At the HSE06 level, the InGaAl3P5 (100) surface (Imm2) (thickness t = 3.9 Å) shows a calculated direct band gap of 2.616 eV.
According to GGA-PBEsol, CsVSSe$_2$ (P$\bar{1}$, #2) has an average volume per atom of 28 A^3/atom.
At the r²SCAN level, nitrogen substituting for oxygen (next to 2 Ge) in YAlGeO$_5$ (Pbam, #55) (sublattice concentration 1/20) shows a total spin moment per cell of 1 μB and a maximum site-projected spin moment of 0.638 μB.
According to r²SCAN, the (110) facet of MgSc$_2$Ir (P4/mmm, #123) (4.4 Å thick film) has a calculated band gap E$_g$ of 0.0 eV.
According to GGA-PBEsol, the (11$\bar{2}$0) facet of CaTlSbCl$_6$ (P312, #149) (10.5 Å thick film) has a γ$_{surf}$ of 0.2 J/m².
At the SCAN+rVV10 level, the (11$\bar{2}$0) facet of LiBaAlF$_6$ (P312, #149) (5.1 Å thick film) shows an ionization energy of 8.4 eV.
At the GGA-PBEsol level, vanadium substituting for tantalum in TaReSi (P31m, #157) (sublattice concentration 1/9) shows a DOS within ~0.4 eV of E$_F$ of 0.587 states/eV per atom.
According to HSE06, the (11-20) surface of RbHS (R3m) (12.9 Å film) has an ionization energy of 5.3 eV.
At the HISS level, Na$_5$PO$_4$Te (P4/nmm, #129) shows a calculated band gap E$_g$ of 4.0 eV.
According to HSE06, the (100) facet of D0a NbPt$_3$ (4.6 Å thick film) has a vacuum work function of 5.4 eV.
At the r²SCAN level, Mg$_6$In$_2$Ga (P$\bar{6}$2m, #189) shows an a of 8.027 Å and a c of 3.495 Å.
According to LDA, bismuth substituting for tellurium (site 3 of 5) in Ge$_7$S$_2$Te$_5$ (Cm, #8) (sublattice concentration 1/15) (remark: doubtful: it includes the strain energy of another functional's geometry) has a ΔE$_{sub}$ of 1.4 eV.
At the GW (G0W0@PBE) level, InGa$_2$Al$_5$P$_8$ (Pm, #6) shows a calculated width of the largest electronic gap close to E$_F$ of 2.193 eV and a calculated energy gap between occupied and unoccupied states of 2.193 eV.
At the HSE12s level, the (001) facet of Ca$_2$AgGaN (P2$_1$/m, #11) (7.4 Å thick film) (remark: doubtful: it includes the strain energy of another functional's geometry) shows a γ$_{surf}$ of 0.5 J/m².
According to DD-RSH-CAM, Cu$_2$ZnSnO$_4$ (C2/m, #12) has a calculated width of the largest electronic gap close to E$_F$ of 2.674 eV and a calculated energy gap between occupied and unoccupied states of 2.674 eV.
According to vdW-DF, the (100) facet of MoIr$_8$ (I4/mmm, #139) (16.3 Å thick film) has a DOS within ~0.2 eV of E$_F$ of 0.962 states/eV per atom.
According to AM05, Sn$_2$GeTeSe$_3$ (Cm, #8) (remark: doubtful: it includes the strain energy of another functional's geometry) has an E$_{form}$ of -0.3 eV per atom.
At the GGA-PBEsol level, bismuth substituting for antimony in Hf$_2$Sb (I4/mmm, #139) (sublattice concentration 1/16) shows a ΔE$_{sub}$ of 0.8 eV.
According to HISS, a (100) film of Mg2LaZn2 (about 9 Å thick (on the ordered crystal's own axes), with Y for the outermost La) has a calculated band gap E$_g$ of 0.0 eV.
At the LDA level, a neutral S-on-As antisite in AgCu2AsS4 (I-42m) (40-atom cell, from the pure elements) (remark: doubtful: it includes the strain energy of another functional's geometry) shows a defect formation energy of 1.5 eV.
At the r²SCAN+D3(BJ) level, the (110) facet of MgTiZn$_2$ (Fm$\bar{3}$m, #225) (4.5 Å thick film) shows a γ$_{surf}$ of 1.4 J/m².
According to r²SCAN+SOC, TaNbSi$_2$P$_2$ (P4mm, #99) has a DOS within ~0.4 eV of E$_F$ of 0.219 states/eV per atom.
At the HSE06 level, Zn$_3$CuO$_4$ (Pm$\bar{3}$m, #221) (remark: doubtful: it includes the strain energy of another functional's geometry) shows an E$_{form}$ of -1.1 eV per atom.
According to HISS, the (100) facet of FeSb$_2$O$_6$ (P4$_2$/mnm, #136) (4.7 Å thick film) (remark: doubtful: the result may have an error that comes from the set-up or the analysis) has a maximum site-projected spin moment of 3.664 μB.